Computed values

Within GGA-PBEsol, Ni8As2P in C2/m, monoclinic (+0.8% biaxial strain in the (001) plane) is found to have a density of electronic states g(E) within roughly 0.4 eV on either side of the Fermi level of 0.565 states/eV per atom, an energy relative to the unstrained structure of 1.004 meV/atom and a mean biaxial stress (tension positive) of 1.754 GPa.

W3GaC2 in P63/mmc, hexagonal (at 4 GPa) was studied in OFR2, where its density of electronic states g(E) within roughly 0.4 eV on either side of the Fermi level equals 0.606 states/eV per atom.

Ta2InSe2S2 in Imm2, orthorhombic was studied in r²SCAN, where its density of electronic states g(E) within roughly 0.4 eV on either side of the Fermi level equals 0.409 states/eV per atom.

Zr5Se8Te2 in P3m1, trigonal was studied in optB88-vdW, where its density of electronic states g(E) within roughly 0.4 eV on either side of the Fermi level equals 0.242 states/eV per atom.